Task: estimate the hybrid DFT (HSE06) result for YAl₃O₆ [C2/c, No. 15].
Answer: ε_inf 3.17, refr. index 1.78, birefringence 0.047, normal-incidence reflectance below the band gap 0.079 and high-frequency polarizability α∞ 10.7 Å³ per formula unit

Q: What does DFT (r2SCAN) give for Ba₂DyBiO₆ [Fm3̄m, No. 225] (remark: has imaginary modes)?
A: The ε_inf is 4.37, the refr. index is 2.09, the birefringence is 0.000, the normal-incidence reflectance below the band gap is 0.125, the high-frequency polarizability α∞ is 20.1 Å³ per formula unit and the highest LO frequency of the IR-active modes is 672 1/cm.

Q: What does DFT (r2SCAN) give for andalusite-type Al₂GeO₅ (remark: has imaginary modes)?
A: The ε_inf is 2.85, the lattice contribution to the static dielectric constant is 4.42, the refr. index is 1.69, the birefringence is 0.019, the normal-incidence reflectance below the band gap is 0.065 and the high-frequency polarizability α∞ is 8.23 Å³ per formula unit.

Task: estimate the DFT (r2SCAN) result for MgCd3O4 [P-43m].
Answer: ε_inf 4.85, lattice contribution to the static dielectric constant 4.56, refr. index 2.20, birefringence 0.000, normal-incidence reflectance below the band gap 0.141 and high-frequency polarizability α∞ 16.2 Å³ per formula unit

Task: estimate the hybrid DFT (HSE06) result for Ca₅Ge₃O₁₁ [P1̄, No. 2].
Answer: ε_inf 3.02, refr. index 1.74, birefringence 0.029, normal-incidence reflectance below the band gap 0.073 and high-frequency polarizability α∞ 25.0 Å³ per formula unit

Q: What does r²SCAN and r²SCAN+rVV10 give for Ba₂SrAl₂As₄ [C2/m, No. 12]?
A: The ε_inf is 8.79, the lattice contribution to the static dielectric constant is 7.89, the refr. index is 2.97, the birefringence is 0.238, the normal-incidence reflectance below the band gap is 0.246 and the high-frequency polarizability α∞ is 43.3 Å³ per formula unit.

Task: estimate the hybrid DFT (HSE06) result for Ga₂Te₃ [I4₁md, No. 109].
Answer: ε_inf 6.93, refr. index 2.63, birefringence 0.101, normal-incidence reflectance below the band gap 0.202 and high-frequency polarizability α∞ 27.4 Å³ per formula unit

Task: estimate the r²SCAN and HSE06 result for Cr₂(CN₂)₃ [R3̄c, No. 167].
Answer: ε_inf 5.59, lattice contribution to the static dielectric constant 4.32, refr. index 2.37, birefringence 1.058, normal-incidence reflectance below the band gap 0.165 and high-frequency polarizability α∞ 17.6 Å³ per formula unit

Q: What does hybrid DFT (HSE06) give for Cu₂CdGeSe₂S₂ [Fmm2, No. 42]?
A: The ε_inf is 7.49, the refr. index is 2.74, the birefringence is 0.115, the normal-incidence reflectance below the band gap is 0.216 and the high-frequency polarizability α∞ is 27.9 Å³ per formula unit.

Q: What does DFT (r2SCAN) give for Sr₂GaSbO₆ [I4/m, No. 87]?
A: The ε_inf is 3.99, the lattice contribution to the static dielectric constant is 13.5, the refr. index is 2.00, the birefringence is 0.007, the normal-incidence reflectance below the band gap is 0.111 and the high-frequency polarizability α∞ is 14.5 Å³ per formula unit.

Task: estimate the DFT (r2SCAN) result for NaBiF₆ [R3̄, No. 148].
Answer: ε_inf 2.08, lattice contribution to the static dielectric constant 2.13, refr. index 1.44, birefringence 0.010, normal-incidence reflectance below the band gap 0.033 and high-frequency polarizability α∞ 7.90 Å³ per formula unit

Task: estimate the hybrid DFT (HSE06) result for ErBi₂O₄Cl [P4/mmm, No. 123].
Answer: ε_inf 4.84, refr. index 2.20, birefringence 0.139, normal-incidence reflectance below the band gap 0.141 and high-frequency polarizability α∞ 17.7 Å³ per formula unit

Q: What does hybrid DFT (HSE06) give for Ca3Ti2O7 [I4/mmm]?
A: The ε_inf is 4.50, the refr. index is 2.12, the birefringence is 0.005, the normal-incidence reflectance below the band gap is 0.129 and the high-frequency polarizability α∞ is 18.5 Å³ per formula unit.
In experiments on Ca3Ti2O7 (Cmc21), the refractive index is 2.22 (at 589 nm, greatest principal value).

Task: estimate the hybrid DFT (HSE06) result for Cu₃Ga₂(SeO₃)₆ [P2₁/c, No. 14].
Answer: ε_inf 3.55, refr. index 1.89, birefringence 0.088, normal-incidence reflectance below the band gap 0.094 and high-frequency polarizability α∞ 41.8 Å³ per formula unit

Task: estimate the r²SCAN and r²SCAN+rVV10 result for Cs2UO2Br4 [P21/c].
Answer: ε_inf 3.07, lattice contribution to the static dielectric constant 2.68, refr. index 1.75, birefringence 0.107, normal-incidence reflectance below the band gap 0.075 and high-frequency polarizability α∞ 28.8 Å³ per formula unit

Task: estimate the r²SCAN+U and HSE06 result for CaV₂O₅ [Cmcm, No. 63].
Answer: ε_inf 3.30, lattice contribution to the static dielectric constant 3.74, refr. index 1.82, birefringence 0.061, normal-incidence reflectance below the band gap 0.084 and high-frequency polarizability α∞ 11.9 Å³ per formula unit